## monoclinic arsenic(III) selenide, B<sub>i</sub>
DD-RSH-CAM results
remark: a charge may not be stable; a lower state may be missing; this method missed its lab check
charge-state transition level (+3/+1) referenced to the VBM: 0.25 eV
charge-state transition level (+3/+1) under the CBM: 1.93 eV

## monoclinic hafnium dioxide, Os<sub>Hf</sub>, net spin moment: 3 μB for charge +1, 2 μB for charge 0
r2SCAN results
remark: this method missed its lab check
charge-state transition level (+1/0) referenced to the VBM: 2.09 eV
charge-state transition level (+1/0) under the CBM: 2.49 eV

## monoclinic HfZrO<sub>4</sub> (hafnium zirconate) [P2<sub>1</sub>], P<sub>i</sub>, ordered alloy
G0W0 from r²SCAN + r²SCAN relaxation energies results
remark: a lower state may be missing; the guest may have taken a host atom's site; the host's gap may be too narrow; not converged with the cell's size; not checked against measurements
charge-state transition level (-1/-3) referenced to the VBM: 4.10 eV

## NH3 on S's site in free-standing monolayer 2H-MoS2
dielectric-dependent range-separated hybrid r²SCAN results
remark: the same atoms are lower as another defect; such values missed their lab check
charge-state transition level (+1/0) referenced to the VBM: 0.73 eV
charge-state transition level (+1/0) under the CBM: 2.02 eV
charge-state transition energy E(+1/0) on the absolute vacuum scale: -5.92 eV
charge-state transition level (0/-1) referenced to the VBM: 2.19 eV
charge-state transition level (0/-1) under the CBM: 0.56 eV
charge-state transition energy E(0/-1) on the absolute vacuum scale: -4.47 eV

## diamond cubic elemental silicon, Sb<sub>Si</sub>-Au<sub>Si</sub> pair, net spin moment: 1 μB for charge +1, 2 μB for charge 0
DD-r²SCAN results
remark: the spin is unsure
charge-state transition level (+1/0) referenced to the VBM: 0.26 eV
charge-state transition level (+1/0) under the CBM: 0.88 eV

## an adatom of Zr on free-standing monolayer 1T-ZrSe2
HSE06 results
remark: such values missed their lab check
charge-state transition level (0/-1) referenced to the VBM: 1.03 eV
charge-state transition level (0/-1) under the CBM: 0.18 eV
charge-state transition energy E(0/-1) on the absolute vacuum scale: -5.15 eV
charge-state transition level (-1/-2) referenced to the VBM: 1.28 eV
charge-state transition level (-1/-2) under the CBM: -0.07 eV
charge-state transition energy E(-1/-2) on the absolute vacuum scale: -4.90 eV

## substitutional As on the Se site in freestanding 2H-MoSe<sub>2</sub> monolayer
HSE06 results
remark: depends on the cell's size; such values missed their lab check
charge-state transition level (+1/0) referenced to the VBM: -0.19 eV
charge-state transition level (+1/0) under the CBM: 2.16 eV
charge-state transition energy E(+1/0) on the absolute vacuum scale: -5.91 eV

## W on S's site beside a vacancy of S across the layer in free-standing monolayer 2H-WS2
rev-vdW-DF2 results
remark: its spin or shape changed in this method; such values missed their lab check
charge-state transition level (+2/+1) referenced to the VBM: -0.64 eV
charge-state transition level (+2/+1) under the CBM: 2.50 eV
charge-state transition energy E(+2/+1) on the absolute vacuum scale: -6.57 eV

## t-zirconium oxide, As<sub>O</sub>
HSE06 results
remark: an unsure finite-size correction; the host's gap may be too narrow; not checked against measurements
charge-state transition level (+7/+5) referenced to the VBM: 3.29 eV
charge-state transition level (+7/+5) under the CBM: 2.45 eV

## Si_B in free-standing monolayer h-BN
HSE06 results
remark: such values missed their lab check
charge-state transition level (+1/0) referenced to the VBM: 1.64 eV
charge-state transition energy E(+1/0) on the absolute vacuum scale: -4.93 eV
charge-state transition level (0/-1) referenced to the VBM: 4.39 eV
charge-state transition energy E(0/-1) on the absolute vacuum scale: -2.18 eV

## 4H-carborundum [P6<sub>3</sub>mc], In<sub>Si</sub>, h configuration on the Si sublattice, M(q = 0) = 1 μ_B, M(q = -1) = 0 μ_B
r2SCAN results
remark: this method missed its lab check
charge-state transition level (0/-1) referenced to the VBM: 0.22 eV
charge-state transition level (0/-1) under the CBM: 2.38 eV

## monoclinic InGaZnO<sub>4</sub> (indium gallium zinc oxide) [P2/m], V<sub>O</sub>-V<sub>Ga</sub> pair, ordered cation arrangement, O site bonded to 2 Ga and 2 Zn at 1.99 Å on average, net magnetization 1 μB (q = 0), 0 μB (q = -1)
DD-r²SCAN results
charge-state transition level (0/-1) referenced to the VBM: 1.78 eV
charge-state transition level (0/-1) under the CBM: 2.30 eV